- N on O's site with added H near the interface of amorphous Al2O3 on amorphous InGaZn4O7, 2.2 Å into the amorphous InGaZn4O7 from interface 1: HSE06 hybrid DFT (remark: one site in one model; a metastable level; the glass itself may hold the carrier; the passivant doesn't stay bonded at the defect; includes a wider rearrangement of the stack; an unsure charge correction; its depth differs with its charge; this method missed its lab check) thermodynamic charge-state transition energy (+5/+4) measured from the valence band top of amorphous InGaZn<sub>4</sub>O<sub>7</sub> 1.88 eV
- Si_Hf near the a-HfO<sub>2</sub>/a-InGaZn<sub>4</sub>O<sub>7</sub> interface, 2.5 Å from interface 1 in a-HfO<sub>2</sub>, coordinated by 7 O: r2SCAN meta-GGA (remark: one site in one model; a metastable level in HSE06; includes a wider rearrangement of the stack; involves a charge at which the stack's own anions bond to each other; not converged with the cell's size; the same calculation in HSE06 missed its lab check) thermodynamic charge-state transition energy (+2/+1) measured from the valence band top of amorphous InGaZn<sub>4</sub>O<sub>7</sub> 0.72 eV